Q: What does DFT (r2SCAN) give for an In atom (bonded to 4 O; 3.15 Å from the defect) at an O vacancy holding one H (charge -1; as H on metal; the missing O was bonded to 2 In, 1 Ga and 1 Zn; nearest metals In at 1.9 Å, Ga at 1.9 Å, Zn at 2.0 Å, In at 2.7 Å and Ga at 3.6 Å) in a-InGaZnO4 obtained at a quenching rate of 270 K ps⁻¹ (remark: not checked against measurements; a learned potential made the glass; it may ionize in a larger cell; metals trap two of the electrons, and in HSE06 such forms are almost never as stable as charge +1; without the cell's charged background, about 0.2 eV higher per unit of positive charge; with the core hole its sign may differ)?
A: The initial-state In 1s core-level shift (CLS) from the mean In binding energy in the defect-free film is 0.22 eV and the initial-state In 1s core-level shift (CLS) from the same atom's binding energy in the pristine structure is 0.17 eV.